DFT results

LAK ΔSCF on r2SCAN geometries gives an Al atom (bonded to 8 Ti at 2.85 to 3.13 Å and 1 Hf at 3.30 Å; 1.7 Å from the defect's centre; in the electrode's outer plane) at an O vacancy (1.8 Å into the amorphous HfO2 from the electrode's outer plane) in a stack of amorphous HfO₂ capacitor with Ti₃AlC(001) electrodes (remark: atoms' shifts narrowly missed their lab check; one small model of the interface; the stack's own moments are left out; the frozen core made Al's shifts 12% off in test molecules) a core-level Al 2p binding-energy shift (relative to the same atom without the defect) of -0.39 eV.

r2SCAN + T-matrix and Boltzmann transport predicts that Sn replacing P (SnP) in GaP (1×10²⁰ cm⁻³ of defects in the -1 charge state, neglecting phonon-carrier scattering) (remark: this method missed its lab check on dopants that give free carriers; the defect's scattering is probably a little low) has a lattice thermal conductivity at 300 K (free paths limited by boundaries to 20 nm) of 6.17 W/(m K), a lattice thermal conductivity at 300 K (free paths limited by boundaries to 100 nm) of 12.8 W/(m K) and a lattice thermal conductivity at 300 K (free paths limited by boundaries to 1000 nm) of 23.1 W/(m K).

B2GP-PLYP-D3(BJ)//ωB97X-D3(BJ) predicts that dissociative electron attachment to gas-phase TaF₄(NCO) yielding TaF₃(NCO)⁻ + F (remark: not checked against measurements) has a thermochemical threshold energy at 0 K of 4.00 eV.

HSEsol predicts that the vacancy–vacancy complex (VO–VZn) in ZnO (global-minimum configuration found for each charge state) (remark: not checked against measurements) has a lowest principal value of the elastic dipole (positive if it expands the crystal) (charge +2, Fermi level at the valence band top) of 11.0 eV, a middle principal value of the elastic dipole (positive if it expands the crystal) (charge +2, Fermi level at the valence band top) of 15.0 eV and a highest principal value of the elastic dipole (positive if it expands the crystal) (charge +2, Fermi level at the valence band top) of 15.8 eV.

r2SCAN gives an In atom (with a share of the trapped electrons; neighbours O at 2.20, 2.20, 2.22 and 2.40 Å; nearest metal Ga at 2.91 Å; 1.76 Å from the defect) at an O vacancy (charge 0; the missing O was bonded to 1 In and 3 Ga; nearest metals In at 1.8 Å, Ga at 1.9 Å, Ga at 2.3 Å, Ga at 2.3 Å and Ga at 3.2 Å) in amorphous In-Ga oxide (In:Ga = 1:2) (remark: not checked against measurements; a learned potential made the glass; with the core hole its sign may differ) an initial-state In 1s binding-energy shift (relative to its element's mean in the defect-free film) of 0.42 eV and an initial-state In 1s binding-energy shift (relative to the same atom without the defect) of 0.10 eV.

a mean-field microkinetic model on optB88-vdW//rev-vdW-DF2 (worse than guessing on published processes) predicts that three-step thermal ALD of Rh on the Rh(111) surface with sequential [RhCl(CO)₂]2, O₂ and NH₃ exposures (doses: 10 Pa for 2 s then 100 Pa for 10 s then 100 Pa for 10 s, with 5 s purges) (remark: this model missed its lab check; depends on steps whose barriers are unknown; the model has no sink for the precursor's carbon, so any that stays limits growth; near this end, growth may be false, as it's under a layer whose volatility is assumed) has a lowest temperature of the ALD window (scanned from 50 to 400 °C) of 200 °C.

transition-state theory on rev-vdW-DF2//r2SCAN+rVV10 predicts that H2 adsorbed on amorphous SiO2 with 4.1 OH per nm², carrying the product of Mo(CO)6 → Mo(CO)5* + CO (1.45 nm² cell) (remark: not checked against measurements; one patch of a glass that a learned potential made; the slab has a lower form) has a Arrhenius activation energy of molecular desorption (250 °C) of 0.03 eV, a log10 of the rate constant of molecular desorption in s⁻¹ (150 °C) of 10.9, a log10 of the rate constant of molecular desorption in s⁻¹ (250 °C) of 11.0, a log10 of the rate constant of molecular desorption in s⁻¹ (350 °C) of 11.0 and a log10 of the rate constant of molecular desorption in s⁻¹ (450 °C) of 11.0.

r2SCAN + Landauer transport predicts that the 60° (9̄ 3 4)/(5̄ 1̄ 20) asymmetric grain boundary in C11b WSi₂ (remark: this method missed its lab check on pure metals' clean boundaries; a form of nearly equal energy has another resistance; sensitive to the cell, as the crystal has few channels) has a specific resistance of 15.3 fΩ m², a mean electron reflection probability (incident from the (-9 3 4) grain) of 66.7 %, a mean electron reflection probability (incident from the (-5 -1 20) grain) of 71.3 % and a Landauer conductance per area of 0.04508 ×10¹⁵ S/m².

HISS predicts that Os replacing Ga (OsGa) in GaN (total magnetization (μB): 2 for q = +3, 1 for q = +2) (remark: this method missed its lab check) has a transition level above valence band (+3/+2) of 0.57 eV and a transition level below conduction band (+3/+2) of 3.48 eV.

r2SCAN gives an O atom (bonded to 2 In and 2 Zn; 2.54 Å from the defect) at an O vacancy (charge 0; the missing O was bonded to 2 In and 1 Zn; nearest metals In at 2.0 Å, Zn at 2.1 Å, In at 2.6 Å, In at 2.7 Å and Ga at 3.4 Å) in amorphous In-Ga-Zn oxide (In:Ga:Zn = 3:1:1) (remark: such values missed their lab check; a learned potential made the glass; it may ionize in a larger cell) a quadrupole coupling C_Q of ¹⁷O of -1.42 MHz and a field-gradient asymmetry η of 0.54.

transition-state theory with Eckart tunneling on PBE0-D3(BJ)//ωB97X-D3(BJ) predicts that the gas-phase ligand exchange Rh(C2H4)2(acac) + Al(CH3)3 → Rh(C2H4)2(CH3) + Al(acac)(CH3)2 (acac: acetylacetonate) (remark: not checked against measurements; one step's saddle wasn't found in DFT; a far lower saddle may exist; overstated, as the saddle lies below the reactants) has a log10 of the rate constant in cm³ molecule⁻¹ s⁻¹ (100 °C, high-pressure limit) of -9.5, a log10 of the rate constant in cm³ molecule⁻¹ s⁻¹ (200 °C, high-pressure limit) of -9.6, a log10 of the rate constant in cm³ molecule⁻¹ s⁻¹ (300 °C, high-pressure limit) of -10.2 and a log10 of the rate constant in cm³ molecule⁻¹ s⁻¹ (400 °C, high-pressure limit) of -10.9.

CCSD(T)//ωB97X-D3(BJ) gives the Mn(OH)₂ + O⁺ + 2e⁻ channel in the electron ionization of gas-phase MnO(OH)₂ (remark: not checked against measurements; a large triples correction; spin-contaminated) a thermochemical threshold energy at 0 K of 16.58 eV.

PBEsol on HSE06 geometries gives C on O's site next to N on O's site in monoclinic HfO2 (P21/c) (charge +2, spin 1/2, on the O site with 3 Hf at a mean 2.08 Å and the O site with 3 Hf at a mean 2.08 Å, about C1 symmetry, nucleus: C with 1 N at 1.24 Å and 2 Hf at 2.27 to 2.38 Å, part of the defect and with the most spin) an isotropic ¹³C hyperfine coupling a of 22.4 MHz, an axial ¹³C hyperfine coupling b (A∥ = a + 2b) of 35.9 MHz and a net spin on the atom (in its Voronoi cell) of 0.380 electrons.

HSE06 on r2SCAN geometries gives an H atom (neighbours Ga at 1.55 Å (which has 2 O); nearest O at 1.77 and 2.83 Å) at an O vacancy holding one H (charge 0; as H on metal; the missing O was bonded to 1 In, 1 Ga and 1 Zn; nearest metals Ga at 1.6 Å, In at 1.8 Å, Ga at 2.6 Å, Ga at 3.5 Å and Ga at 3.6 Å) in am-InGaZnO₄ (remark: a learned potential made the glass; the structure isn't a minimum in HSE06; this form is never the stable one in HSE06) a net s spin on the atom (in its PAW sphere) of 0.068 electrons.

rev-vdW-DF2 with spin-orbit coupling predicts that a 5-layer stack of BN in Ab Bc Ca Bc Ca stacking (stacking listed bottom to top, anions in uppercase) (remark: not checked against measurements) has a conduction band minimum relative to the vacuum above (at M) of -1.631 eV, a share of the conduction band minimum on layer 1 from the bottom of 6 %, a share of the conduction band minimum on layer 2 from the bottom of 20 %, a share of the conduction band minimum on layer 3 from the bottom of 52 %, a share of the conduction band minimum on layer 4 from the bottom of 17 % and a share of the conduction band minimum on layer 5 from the bottom of 5 %.

DD-RSH-CAM predicts that Sn replacing C (SnC) in 4H-SiC (at the 2b Wyckoff position with 4 Si nearest neighbours, average distance 1.88 Å) has a transition level above valence band (+2/+1) of 0.58 eV, a transition level below conduction band (+2/+1) of 2.76 eV, a transition level above valence band (+1/0) of 1.07 eV and a transition level below conduction band (+1/0) of 2.27 eV.

ωB97M-V without VV10//ωB97X-D3(BJ) gives gaseous CHI (name: iodomethylene) (remark: not checked against measurements; a ground state's spin is unsure) a mean static electronic polarizability of 7.31 Å³.

r2SCAN-D4//ωB97X-D3(BJ) gives the metathesis reaction MoF₆ + TiCl₄ → MoClF₅ + TiCl₃F in the gas phase (remark: not checked against measurements) a transition-state enthalpy at 298 K (relative to the separated reactants, singlet path, step 2 of 2) of 41.1 kJ/mol.

PBE0-D3(BJ)/SMD//B3LYP-D4 predicts that Zr silicate Zr-O bond cleavage by HF (Zr(OH)₃-OSi(OH)₃ cluster, water as solvent) (3 added explicit waters, c(etchant) = 1 mol/L, via initial addition of the new group to the metal) (remark: this method missed its lab check; includes the metal's uptake of water; the metal may hold too few waters; forms with a further bridge, which can be much lower, were left out) has a Gibbs energy of the product complex relative to the separated reactants (25 °C) of -43.8 kJ/mol.

ωB97M-V//PBE0-D3(BJ) predicts that the gas-phase reaction InCl3(OMe2) → InCl3 + Me2O (remark: this method missed its lab check) has a bond dissociation enthalpy at 298 K of 100.0 kJ/mol, a Gibbs energy of reaction at 298 K and 1 bar of 56 kJ/mol, a Gibbs energy of reaction at 500 K and 1 bar of 25 kJ/mol and a Gibbs energy of reaction at 700 K and 1 bar of -6 kJ/mol.

rev-vdW-DF2//r2SCAN+rVV10 gives the reaction CoCp(CO)2 → Co(C5H5)(CO)* + CO* (CoCp(CO)2 = dicarbonyl(cyclopentadienyl)cobalt) at a full inhibitor layer of butanethiol (bound by BuSH → C4H9S* + ½ H2; 5.7 per nm²), less one molecule per cell, on clean Ru(0001) (slab cell with a surface area of 1.57 nm²) (remark: not checked against measurements; its electronic state is in doubt; the inhibitors move aside, over an unknown barrier) a reaction energy (from the separated reactants to the adsorbed products) of -1.54 eV.

DD-RSH-CAM gives Na replacing B (NaB) in Al₇BN₈ (Cm) (ordered phase of the alloy) a distance from the Na atom to its nearest neighbour, N (charge +1) of 2.24 Å, a displacement of the Na atom from the lattice site (charge +1) of 0.22 Å, a distance from the Na atom to its nearest neighbour, N (charge 0) of 2.21 Å, a displacement of the Na atom from the lattice site (charge 0) of 0.16 Å, a distance from the Na atom to its nearest neighbour, N (charge -1) of 2.22 Å and a displacement of the Na atom from the lattice site (charge -1) of 0.17 Å.

HSE06 + transition-state theory with r2SCAN prefactors predicts that V_O in amorphous In-Ga-O (In:Ga = 3:1 at. ratio) (realization no. 3 of the 180-atom cell) (remark: a learned potential made the glass; not checked against measurements) has a log10 of the defect's diffusivity in cm²/s (charge +2, at 100 °C) of -18.5, a log10 of the defect's diffusivity in cm²/s (charge +2, at 200 °C) of -14.9, a log10 of the defect's diffusivity in cm²/s (charge +2, at 300 °C) of -12.5 and a log10 of the defect's diffusivity in cm²/s (charge +2, at 400 °C) of -10.8.

ωB97M-V//ωB97X-D3(BJ) predicts that loss of neutral OAc on electron ionization of gas-phase Mg(OAc) to leave Mg⁺ and 2 free electrons (remark: not checked against measurements) has a thermochemical threshold energy at 0 K of 11.15 eV.